| formula | symmetry | case | method | result |
|---|---|---|---|---|
| CaIrIn₂ | No. 63 | on the lattice of SrIrIn2 | GGA-PBEsol | near-Fermi-level density of states (DOS, window half-width ≈ 0.2 eV) 0.529 states/eV per atom |
| CaCrF₆ | No. 148 | - | DFT-LDA | near-Fermi-level density of states (DOS, window half-width ≈ 0.2 eV) 0.945 states/eV per atom; electron spin polarization in an energy window around EF 100 %; largest atomic spin magnetic moment 1.825 Bohr magnetons |
| NbMo₂CrN₂ | No. 99 | +3% biaxial strain in the (001) plane | GGA-PBEsol | near-Fermi-level density of states (DOS, window half-width ≈ 0.2 eV) 0.455 states/eV per atom; electron spin polarization in an energy window around EF 5.38 %; largest atomic spin magnetic moment 2.260 Bohr magnetons; magneto-crystalline anisotropy energy per atom (positive values indicate an easy axis) 0.037 meV atom⁻¹; E_MCA/V (easy axis positive) 0.484 MJ/m³; atomic orbital magnetic moment (most magnetic element) -0.045 Bohr magnetons |
| Hf₃Ti₂In₃ | No. 71 | +2.4% shear strain between [001] and [100] | r²SCAN | near-Fermi-level density of states (DOS, window half-width ≈ 0.2 eV) 0.738 states/eV per atom; E_strained − E_unstrained 2.743 meV atom⁻¹; shear stress component 1.800 GPa |
| ZrNiGe | P4/nmm | - | r²SCAN | near-Fermi-level density of states (DOS, window half-width ≈ 0.2 eV) 0.484 states/eV per atom |
| TiPtGe | No. 11 | on the lattice of VPtGe | HISS+SOC | near-Fermi-level density of states (DOS, window half-width ≈ 0.2 eV) 0.373 states/eV per atom |
| Ba₂CoNiSb₂ | No. 187 | - | HSE | near-Fermi-level density of states (DOS, window half-width ≈ 0.2 eV) 0.247 states/eV per atom; electron spin polarization in an energy window around EF -5.18 %; largest atomic spin magnetic moment 2.161 Bohr magnetons |
| TiPd | No. 129 | on the lattice of TiAu | MN15-L | near-Fermi-level density of states (DOS, window half-width ≈ 0.2 eV) 0.958 states/eV per atom; average band velocity magnitude at EF 2.722 10⁵ m/s |